Simulation summary

compound & symmetry & functional & result \\
\hline
Ru2P2S & P21/c & r2SCAN+rVV10 & density 6.83 g/cm³; ΔE vs. competing phases 83 meV atom⁻¹; atomization energy per atom 5.36 eV atom⁻¹ \\
Nd-Zn compound NdZn11 & Pm-3m & DFT (r2SCAN) & heat of formation -0.24 eV atom⁻¹ \\